First-principles data

Compound  Symmetry  Case  Functional  Remark  Result
NaCl-type GaN with Sc substituting 66.7% of the cations  -  fully relaxed, single Sc32Ga16N48 SQS  r²SCAN  the same calculation in r2SCAN+rVV10 missed its lab check  energy relative to the wurtzite phase 4.0 meV per formula unit
unsupported 8-cation-layer ZrO2 (101) slab cleaved from the tetragonal P42/nmc phase  -  indexing cell 3.6 Å × 3.6 Å × 5.2 Å, H2O uptake of 4 per 45 Å² per side  one-shot HSE06 on r2SCAN+rVV10 orbitals and geometries  not checked against measurements  energy relative to the bulk monoclinic (P21/c) phase and free H2O at 0 K 65.7 meV per cation; energy of the crystal that it was cut from relative to the bulk monoclinic (P21/c) phase 96.6 meV per cation
wurtzite Al0.67Sc0.33N alloyed with Y at 8.33% of the cation sites  -  (0001) film, εxx = εyy = +3%, single SQS cell (Al28Sc16Y4N48), single ferroelectric domain  r2SCAN+rVV10  not checked against measurements  piezoelectric constant e31 -0.75 C/m²; piezoelectric constant e15 -0.09 C/m²; piezoelectric constant e31,f of a clamped film -4.40 C/m²
non-crystalline HfO2 carrying 6.7 OH per nm² of surface  -  Cl atom (bonded to B; accepting an H bond from O; one of 2 alike) of intact adsorbed BCl3, θ = 0.84 nm⁻²  r2SCAN+rVV10  one small patch, and a learned potential made the glass; a bond of the surface opens  bond length Cl-B 1.85 Å; hydrogen-bond length from H to its acceptor (accepted from O) 2.35 Å; height above the adsorbate-free surface's top heavy atom 1.0 Å
HMe-amd adsorbed on Ni(111)  -  HMe-amd: N,N'-dimethylacetamidine  detailed balance with unit sticking on optB88-vdW//rev-vdW-DF2  the same calculation in rev-vdW-DF2 missed its lab check on binding energies  log10 of the desorption rate constant in s⁻¹ (200 °C) 3.0; log10 of the desorption rate constant in s⁻¹ (300 °C) 5.9; log10 of the desorption rate constant in s⁻¹ (400 °C) 7.9
rutile TiO2  P42/mnm  Y on Ti's site, charge -1, atom: O with 2 Ti at 1.89 to 1.90 Å and 1 Y at 2.19 Å, 2.2 Å from the defect  r²SCAN  -  Bader charge of O (ground state) -1.19 e; change in the Bader charge of O (from the perfect crystal) -0.02 e
TiF3 on the Si-terminated C49-TiSi2(021) surface (a < c < b)  -  -  RPBE//rev-vdW-DF2  the same calculation in rev-vdW-DF2 missed its lab check; the surface itself rearranges  adsorption energy (negative if bound) -1.24 eV; formation energy (against Ti(s), HF(g) and H2(g)) -4.61 eV
bare InP(110) following hydrogen adsorption, 5.4 × 10¹⁴ cm⁻² H added  -  reaction H(g) → H(surface), A = 1.47 nm² per surface cell  RPBE//r2SCAN+rVV10  r2SCAN+rVV10 missed its lab check on metals  mean reaction energy (from zero up to this coverage) -2.38 eV
cyclic fragment cyclo[CH2CH2CH2CH2CH] adsorbed on the θ-CuAl2(001) surface with Al termination  -  -  rev-vdW-DF2  -  net Bader charge on the adsorbate -0.73 e; work function change on adsorption (one adsorbate per 1.46 nm²) -0.08 eV; highest harmonic wavenumber of the adsorbate 2989 cm-1
gas-phase reaction Ru(EtCp)(dmpd) + H2O → Ru(EtCp)(OH) + Hdmpd  -  dmpd: 2,4-dimethylpentadienyl  transition-state theory on r2SCAN-D4//PBE0-D3(BJ)  not checked against measurements; the saddle lies below the separated products; the barrier from the reactants' complex may be much higher  log10 of the rate per molecule in s⁻¹ under 100 Pa of the co-reactant (200 °C) -8.9; log10 of the rate per molecule in s⁻¹ under 100 Pa of the co-reactant (300 °C) -5.5; log10 of the rate per molecule in s⁻¹ under 100 Pa of the co-reactant (400 °C) -3.2
(2×1)-reconstructed Ge(100) surface with each dimer atom capped by a single H  -  band of the C-H stretch of CH3 bonded to N (the lower in wavenumber of 2 such; 2 modes per cell) at the reacting site after the step Ge-H* + SiMe3(NMe2) → Ge-NMe2* + SiHMe3, A_cell = 1.3 nm²  GGA-PBEsol  not checked against measurements; the product may have lower forms; rough, from few k-points  infrared intensity (per cell, summed over both in-plane directions) 310 km/mol
t-phase (P42/nmc) ZrO2 with La and Al dopants on 6.25% and 6.25% of the cation sites and compensating vacancies on 3.12% of the O sublattice  -  fully relaxed, single Zr28La2Al2O62 SQS  r²SCAN  the same calculation in r2SCAN+rVV10 missed its lab check; the tetragonal cell is distorted, and is tetragonal only on average  mean static permittivity (at fixed strain) 28.6; lowest principal static permittivity (at fixed strain) 24.5; middle principal static permittivity (at fixed strain) 30.1; highest principal static permittivity (at fixed strain) 31.1